{"formula": "Pd15ReSe32", "sg": "P-1", "xc": "DFT (r2SCAN)", "shear modulus [GPa]": 28, "Young's modulus [GPa]": 73}
{"formula": "Y2In", "sg": "Pnma", "case": "(112) surface", "xc": "DFT (r2SCAN)", "work function [eV]": 3.2}